Simulation summary

| Crystal | Space group | Case | Method | Remark | Result |
|---|---|---|---|---|---|
| NbSI2 | P1 | - | r2SCAN+D4 | - | volume per atom 31.7 A^3/atom |
| CsAu2Zn2 | I4/mmm | (105) surface | r2SCAN meta-GGA | perhaps lowered by a distortion | specific surface energy 0.30 J m-2 |